With Stillinger-Weber (force field), we obtain for ZnHgSeTe (C2) a S-wave velocity of the polycrystalline material of 1.748 km/s and a Debye temperature from elastic constants of 192.1 K. With MACE-MPA-0+D3(BJ) (machine-learned potential), we obtain for Na4Zn2TiSnS2Se6 (Cm) a S-wave velocity of the polycrystalline material of 1.611 km/s and a Debye temperature from elastic constants of 186.8 K. Calculations on BaSrLa2CoTe2O12 (R3) with DFT (r2SCAN) yield a S-wave velocity of the polycrystalline material of 2.853 km/s and a Debye temperature from elastic constants of 398.7 K. With SevenNet-l3i5 (machine-learned potential), we obtain for AgZnPSO3 (P1) a S-wave velocity of the polycrystalline material of 1.955 km/s and a Debye temperature from elastic constants of 256.1 K.